First-principles data

tellurium disulfide (TeS2) [C2, No. 5] by HSE06+D3(BJ) (remark: doubtful: the cell and its end members may not have kept one structure) → alloy formation energy referenced to the P3221 phases of sulfur and tellurium 47.90 meV per atom